* CN₂Ti₃ (space group Immm, No. 71): PBEsol DOS near EF (about ±0.2 eV) 0.354 states/eV per atom
* InAlP2 (space group Pmc21), neutral Al-on-In antisite, 32-atom cell, from the pure elements: PBE (remark: doubtful: it includes the strain energy of another functional's geometry) formation energy E_f -0.88 eV
* GeMgO₄Sn₂, free-standing 2D crystal: MACE-MPA-0 (machine-learned potential) maximum phonon frequency at Γ (simulation cell) 525.0 cm^-1
* tin oxide (SnO) (space group Pmn2₁, No. 31), free-standing 2D crystal, 3 layers: PBE+D3(BJ) electron affinity 3.29 eV [lab value: SnO (P4/nmm): electron affinity = 3.8 eV (printed film about 4 nm thick, UPS)]
* cobalt nickel tin sulfide (Co₂NiSn₂S₂) (space group C2/m, No. 12): PET-OMat-S (machine-learned potential) bulk modulus B 92 GPa
* lithium aluminum gallium oxide (Li₃Al₂GaO₆) (space group C2/m, No. 12): MACE-MPA-0 (machine-learned potential) formation enthalpy -2.60 eV atom⁻¹
* MgW intermetallic (space group Cmmm, No. 65), v_Mg× center, under -1.5% of biaxial strain in the (001) plane, 36-atom cell: PBEsol avg. 1NN radial relaxation around the defect (+ outward, − inward) -0.088 Å, maximum change in position of a host atom 0.411 Å
* mercury zinc telluride (HgZnTe₂) (space group R3m, No. 160), (112̄0) surface plane, 4.4 Å film: HSE06 electron affinity 3.18 eV
* Mg₄Ni₃ intermetallic (space group C2/m, No. 12), (001) surface plane, 10.7 Å film: PBEsol work function 3.36 eV
* TaSiC2 (space group P63mc), In substituting for Si, 1 in 8: rSCAN DOS near EF (about ±0.4 eV) 0.294 states/eV per atom
* Au₃AgIn intermetallic (space group P3m1, No. 156), (112̄0) surface plane, 9.2 Å film: PBEsol DOS near EF (about ±0.2 eV) 0.361 states/eV per atom
* GeSi (space group C2/c, No. 15), Ga_Si center, 1 in 16: PBE a 7.953 Å, b-axis lattice constant 7.924 Å, c 6.892 Å, mean distance between the dopant and its 4 nearest neighbours 2.446 Å, volumetric strain based on volume per atom 0.657 %
* Al₂AsSb (space group P4̄m2, No. 115): PBEsol a 4.190 Å, c 5.926 Å
* Al₅As₄P (space group R3m, No. 160): PET-OMat-S (machine-learned potential) bulk modulus B 70 GPa
* NaLiGeTeO6 (space group R3), Sn substituting for Ge, 1 in 4: revTPSS (remark: doubtful: it includes the strain energy of another functional's geometry) substitution energy E_sub 0.48 eV
* Pt₃Pd₂ intermetallic (space group C2/m, No. 12), Li_Pd center, 1 in 12: r2SCAN+rVV10 (remark: doubtful: it includes the strain energy of another functional's geometry) substitution energy E_sub -1.37 eV